formula, case, method, remark, energy change on reactant adsorption (adsorbed minus separated) [eV], E(separated products) − E(separated reactants) [eV], ΔE from infinitely separated reactants to infinitely separated products for the best of the sites tested [eV], pre-desorption reaction energy E_rxn (vs. separated reactants) [eV], E_des of the gas-phase product [eV]
α-cristobalite SiO2(101) with 4.9 single silanols per nm², "reaction O-W(NtBu)2(NMe2)* + H2O2 → O-W(NtBu)2(OOH)* + HNMe2 (co-reactant's ligand exchange; following O-H* + W(NtBu)2(NMe2)2 → O-W(NtBu)2(NMe2)* + HNMe2; the grafted W is bonded to one O of the surface), 1.63 nm² cell", RPBE//r2SCAN+rVV10, not checked against measurements, -0.20, -0.16, -0.29, -0.16, 0.01